Y<sub>2</sub>RhSi<sub>2</sub>(010) surface (space group C2/m), film 8.3 angstroms in thickness; PBEsol; surface formation energy: 1.84 J/m²
CrB-type HfAl (space group Cmcm), (110) surface, 6.2 Å film; PBEsol; surface formation energy: 2.27 J/m²